a wurtzite Al<sub>0.67</sub>Sc<sub>0.33</sub>N(0001) capacitor with short-circuited Mo(110) electrodes (8 cation planes thick, ordered alloy with zigzag chains of the rarer cation, bcc Mo strained to fit the film, abrupt single-domain model, with 1/3 N added for each outermost cation at its top interface) was studied in PBEsol with a finer k-mesh on r²SCAN+rVV10 geometries (remark: not checked against measurements; an electrode reconstructed), where its E<sub>up</sub> − E<sub>down</sub> per unit area equals -0.49 J/m².